Simulation summary

compound & symmetry & method & result \\
\hline
RbCoTiTe3 & P21/m, No. 11 & r²SCAN+rVV10 & quadrupole coupling size (Co) 31.8 MHz; highest NQR line (Co) 6.53 MHz; field gradient Vzz (Ti) -2.38 ×10²¹ V/m²; field gradient's asymmetry (Ti) 0.49; quadrupole coupling size (Ti) 14.2 MHz; highest NQR line (Ti) 2.97 MHz \\
Am6MoO12 & R-3, No. 148 & r²SCAN & plasma frequency 0.19 eV; rms Fermi velocity 0.75 ×10⁵ m/s; lowest plasma frequency 0.18 eV; highest plasma frequency 0.20 eV; spin polarisation of current 100 % \\
CsMnSn2Cl8 & P-1 & r²SCAN+U+rVV10 & energy above hull 128 meV/atom; density 3.38 g/cm³; formation energy with spin-orbit coupling -1.383 eV/atom \\
SrCuBi & P63/mmc, No. 194 & r²SCAN+rVV10 & field gradient Vzz (Sr) -0.48 ×10²¹ V/m²; field gradient's asymmetry (Sr) 0.00; quadrupole coupling size (Sr) 3.54 MHz; highest NQR line (Sr) 0.590 MHz; field gradient Vzz (Cu) 6.91 ×10²¹ V/m²; field gradient's asymmetry (Cu) 0.00 \\
CaIrPdGe2 & I-4m2, No. 119 & r²SCAN & states at the Fermi level per eV per atom of its element (Ca 3d) 0.32; states at the Fermi level per eV per atom of its element (Ir 5d) 0.87; states at the Fermi level per eV per atom of its element (Pd 4d) 0.46; states at the Fermi level per eV per atom of its element (Ge 4s) 0.034; states at the Fermi level per eV per atom of its element (Ge 4p) 0.39 \\
MoC4O4F6 & P-1, No. 2 & r²SCAN+U+rVV10 & gap slope with pressure -117 meV/GPa; calculated gap slope with log volume 1.61 eV; calculated least direct gap slope with log volume 1.56 eV; log moment slope with log volume 0.16; hydrostatic bulk modulus 13.8 GPa \\
Au4Sn5Bi & Immm, No. 71 & r²SCAN & mean Bader basin volume (Au) 26.6 Å³; mean Bader basin volume (Sn) 24.2 Å³; mean Bader basin volume (Bi) 33.5 Å³ \\
Tl4CrSe4 & C2/m & r²SCAN+rVV10 & states at Fermi level with spin-orbit coupling 0.29 per eV per atom \\
Mn2NiIr9 & P4/mmm, No. 123 & r²SCAN & sizes of spin moments (with spin-orbit coupling, Mn) 3.36 μB; sizes of spin moments (with spin-orbit coupling, Ni) 0.88 μB \\
Zr3AuO & Cmcm & r²SCAN & states at the Fermi level per eV per atom of its element (Zr 4d) 0.86; states at the Fermi level per eV per atom of its element (Au 5d) 0.16; states at the Fermi level per eV per atom of its element (O 2p) 0.036 \\
Sc6C2NSe3 & C2/m, No. 12 & r²SCAN & width of hyperbolic range 0.18 eV; mean interband ε2 from 800 to 2500 nm 0.09 \\
KTb(SeO4)2 & P-3, No. 147 & r²SCAN shifted to the HSE06 gap & refractive index at long wavelengths 1.63; electronic permittivity 2.66; refractive index at 589 nm 1.65; birefringence at long wavelengths 0.033; birefringence at 589 nm 0.034; Abbe number 54 \\
Ba2MnInS5 & Cmc21, No. 36 & r²SCAN+rVV10 & energy above hull 83 meV/atom; cohesive energy 4.43 eV/atom; density 4.46 g/cm³ \\
HfTiNb & C2/m, No. 12 & r²SCAN & quadrupole coupling size (Ti) 11.0 MHz; highest NQR line (Ti) 2.27 MHz; field gradient Vzz (Nb) -6.21 ×10²¹ V/m²; field gradient's asymmetry (Nb) 0.31; quadrupole coupling size (Nb) 48.1 MHz; highest NQR line (Nb) 7.95 MHz \\
Ag5InSn2 & I4/mmm, No. 139 & r²SCAN & absorption of a small sphere in water (400 to 700 nm) 12 μm²/μm³; absorption of a small sphere in water (700 to 1350 nm) 2.5 μm²/μm³ \\
TaNb2W2Mo4 & C2/m & r²SCAN & electrons per atom (filled shells, Mo 4d) 5.2; band centre from the Fermi level (filled shells, Mo 4d) -2.53 eV \\